Simulation summary

With r2SCAN+rVV10, we obtain for wurtzite Zn0.67Mg0.33O doped with Sc (4.17% of cation sites), charge-compensated by cation vacancies (2.08% of cation sites) (relaxed lattice parameters and positions (zero stress), one Zn29Mg16Sc2O48 SQS, no configurational averaging) (remark: not checked against measurements) a static permittivity perpendicular to c (at fixed strain) of 7.25 and a static permittivity along c (at fixed strain) of 9.94.
Calculations on gaseous GeH3Et (name: ethylgermane) with ωB97M-V//ωB97X-D3(BJ) (remark: not checked against measurements) yield a vertical ionization energy of 10.51 eV and an adiabatic ionization energy of 9.38 eV.
Calculations on the gas-phase dissociative ionization e⁻ + In(NH2) → In + NH2⁺ + 2 e⁻ with r2SCAN-D4//ωB97X-D3(BJ) (remark: not checked against measurements) yield a thermochemical threshold energy at 0 K of 14.02 eV.
Calculations on a free-standing (111) film of 5 cation layers cut from polar orthorhombic (Pca21) Hf0.5Zr0.5O2 (polar axis c, Hf and Zr in alternate planes, with 1 H2O taken up on each face and 1 × (H⁺ taken off on the positive face and H⁺ added on the negative face) per 45 Å² cell) with r2SCAN+rVV10 (remark: not checked against measurements; sensitive to the arrangement of H) yield a vacuum level at the polarization's positive face minus that at its negative face of 0.68 eV and a change in ionisation energy from the bare film (from the bulk band edge, mean of both faces) of -0.68 eV.
With PBEsol on r2SCAN geometries, we obtain for Ru_i in amorphous La2O3 (-1 charge state, Fermi level at the middle of the gap, averaged over supercells using the most stable site in each) (remark: not checked against measurements; a learned potential made the glass; charge or spin leaves the guest in some cells; the glass settled further in some cells; this method may prefer other sites) a solution energy (against bulk Ru) of 3.63 eV and a solution energy (against a free Ru atom) of -4.13 eV.
Calculations on gaseous H2NO⁻ (singlet, anion of: aminoxyl radical) with ωB97X-D3(BJ) yield a zero-point energy of 0.705 eV.
Calculations on the aqueous half-reaction [MoF3(OH)2(H2O)]⁻ + H⁺ + e⁻ ⇌ [MoF3(OH)(H2O)2]⁻ with r2SCAN-D4/SMD//B3LYP-D4 with 12 explicit outer waters (remark: the method's mean absolute error on like measurements is 0.30 V) yield a standard reduction potential vs SHE of -0.05 V.
With scalar-relativistic r2SCAN, we obtain for a free pair of neutral chlorine and iron atoms (different orbitals for different spins, lowest state found) a net number of unpaired spins (0.2 Å apart) of 1, a net number of unpaired spins (0.25 Å apart) of 1, a net number of unpaired spins (0.3 Å apart) of 1, a net number of unpaired spins (0.35 Å apart) of 1, a net number of unpaired spins (0.4 Å apart) of 1 and a net number of unpaired spins (0.45 Å apart) of 1.
With transition-state theory with Eckart tunneling on ωB97M-V//ωB97X-D3(BJ), we obtain for the gas-phase reaction of Mo(CO)5 with SiH2Cl2 giving the oxidative-addition product Mo(SiH2Cl)Cl(CO)5 (remark: this method missed its lab check on rates; may be far slower at low pressure) a log10 of the reaction probability per collision (100 °C, high-pressure limit) of -7.3, a log10 of the reaction probability per collision (200 °C, high-pressure limit) of -7.0, a log10 of the reaction probability per collision (300 °C, high-pressure limit) of -6.8 and a log10 of the reaction probability per collision (400 °C, high-pressure limit) of -6.6.
Calculations on slip by 1/6[11-2] on the (111) plane in indium phosphide (F-43m, cubic) (glide set, 3% compressive strain normal to the slip plane, including the work done against the constant normal stress) with PBEsol on r2SCAN geometries (remark: not checked against measurements) yield a unstable stacking fault energy (relaxed only along the normal) of 1228 mJ/m² and a fault energy after the whole slip (relaxed only along the normal) of 25.9 mJ/m².
Calculations on the reaction butanal → C4H7O* + H* (as an enolate) on hydroxylated monoclinic ZrO2(-111), with 4.5 bridging OH per nm² (1.33 nm² cell) with ωB97M-V//r2SCAN+rVV10 (remark: not checked against measurements) yield a reaction energy (from the separated reactants to the adsorbed products) of -0.91 eV.
Calculations on near-interface O vacancy in GeO2/Ge(001) (at a depth of 4.9 Å in amorphous GeO2 from interface 2, 2-fold coordinated by Ge) with TASK (remark: one site in one model; a metastable level in HSE06; the same calculation in HSE06 missed its lab check) yield a transition level above valence band of Ge (0/-1) of 0.73 eV and a transition level above valence band of Ge (-1/-2) of 0.38 eV.
Calculations on the fcc Rh(111)/CsCl-type RuAl(110) interface (from bottom to top, 10:5 cell coincidence, strain no more than 2.5%, close-packed rows aligned) with PBEsol + Landauer transport (remark: the same calculation in r2SCAN missed its lab check on sharp joins of pure metals; an idealized interface) yield a specific resistance of 0.934 fΩ m², a mean electron reflection probability (incident from the lower Rh) of 70.2 %, a mean electron reflection probability (incident from the upper RuAl) of 51.9 % and a Landauer conductance per area of 0.6542 ×10¹⁵ S/m².
With rev-vdW-DF2//r2SCAN+rVV10, we obtain for the etch step *Ga + *NH2 + HF(g) → *Ga-F + NH3(g) (HF turning NH2 into NH3; once the site has reacted with 2 HF) on bare GaN(10-10) slab (periodic slab with a lateral area of 0.99 nm²) (remark: not checked against measurements) an activation barrier (from the adsorbed state) of 1.60 eV, a transition-state energy (relative to the separated reactants) of 0.75 eV and a reverse barrier (from the adsorbed products) of 0.82 eV.
With RPBE, we obtain for the Fe(Cu) defect in copper (remark: the same calculation in PBEsol missed its lab check) an isotropic principal value of the elastic dipole (positive if it expands the crystal) of 0.5 eV.
With r2SCAN + Boltzmann transport with a constant mean free path, we obtain for LiCo6Ge6 (P6/mmm, hexagonal) (r²SCAN geometry) (remark: not checked against measurements) a transverse orbital magnetoresistance Δρ/ρ (averaged over three axes, with field times mean free path at 100 T nm) of 2.4 %, a transverse orbital magnetoresistance Δρ/ρ (averaged over three axes, with field times mean free path at 1000 T nm) of 44 %, a longitudinal orbital magnetoresistance Δρ/ρ (averaged over three axes, with field times mean free path at 100 T nm) of 1.5 % and a longitudinal orbital magnetoresistance Δρ/ρ (averaged over three axes, with field times mean free path at 1000 T nm) of 26 %.
Calculations on oxygen vacancy near the a-SiO2/a-InGaZnO4 interface (5.5 Å into the amorphous SiO2 from interface 1, total charge 0, reaction: Si-Si + H2 → Si-H + H-Si) with DFT-r2SCAN (remark: one path at one site in one model; may include a change elsewhere in the stack; not checked against measurements) yield an energy of the initial state relative to the neutral site alone and H2 in the gas of -0.05 eV, an energy of the transition state relative to the neutral site alone and H2 in the gas of 2.19 eV and an energy of the final state relative to the neutral site alone and H2 in the gas of -0.45 eV.
With ωB97M-V/SMD//B3LYP-D4, we obtain for the aqueous cleavage of the B-O bond of B(OH)2-OSi(OH)3 (a cluster model of borosilicate glass) by water (helped by F⁻) (3 further explicit waters, etchant at 1 mol/L, associative path) (remark: this method missed its lab check) a Gibbs energy of the product complex relative to the separated reactants (25 °C) of 4.0 kJ/mol.
Calculations on an O atom (bonded to 2 Si at 1.63 to 1.67 Å with an angle of 127°; 3.3 Å from the defect's centre; 0.9 Å into the amorphous SiO2 from the interface) at a Si dangling bond (backed by three Si, a centre of the Pb family) (charge 0; spin moment 1 μB; 0.9 Å into the Si from the interface) in a stack of SiO2 film on the Si(110) substrate with r2SCAN ΔSCF on HSE06 geometries (remark: atoms' shifts narrowly missed their lab check; one small model of the interface; the mean of any spin-split line) yield a core-level O 1s binding-energy shift (relative to the mean line inside the amorphous SiO2 without the defect) of -1.03 eV.
Calculations on La-doped wurtzite GaN with La on 16.7% of cation sites ((0001) film, +1% biaxial strain, one Ga40La8N48 SQS, single-domain) with DFT (LDA) (remark: not checked against measurements) yield a piezoelectric constant e33 of 1.17 C/m², a piezoelectric constant e31 of -0.51 C/m², a piezoelectric constant e15 of -0.43 C/m² and a piezoelectric constant e31,f of a clamped film of -0.94 C/m².
Calculations on cyclopentadienyl on CoSi(100) with mixed Co–Si termination (simulation cell of 1.56 nm² in the surface plane) with r2SCAN+rVV10//rev-vdW-DF2 (remark: not checked against measurements; the slab's lower magnetic state isn't used) yield a mean formation energy per adsorbate (5.1 per nm², against CH4(g) and H2(g)) of 6.66 eV.
Calculations on an isolated pair of neutral Xe and Pt atoms (lowest electronic state found, relative to the separate atoms) with scalar-relativistic PBE0 (remark: not checked against measurements) yield an interaction energy (0.9 Å apart) of 544.6 eV, an interaction energy (1 Å apart) of 344.4 eV and an interaction energy (1.1 Å apart) of 218.5 eV.
Calculations on monoclinic (P21/c) ZrO2 with Al on 12.5% of the cation sites and compensating vacancies on 3.12% of the O sites, with the dopants filling adjacent cation planes in turn, normal to the polar phase's a axis (stress-free, Zr28Al4O62 cell) with r2SCAN+rVV10 yield a mean static permittivity (at fixed strain) of 19.1, a lowest principal static permittivity (at fixed strain) of 15.7, a middle principal static permittivity (at fixed strain) of 20.0 and a highest principal static permittivity (at fixed strain) of 21.6.
With ωB97M-V/C-PCM//B3LYP-D4, we obtain for HF-mediated water attack that cleaves the Si–O bond of Si(CH3)3-OSiH3 (a molecular model of a low-κ organosilicate) in aqueous solution (adduct-free direct pathway, 1 M etchant, 3 added explicit waters) (remark: this method missed its lab check) a Gibbs energy barrier at 25 °C (largest rise from the reactants or any minimum reached first) of 118.7 kJ/mol and a log10 of the Eyring rate per bond in s⁻¹ (25 °C, 1 mol/L of etchant) of -8.0.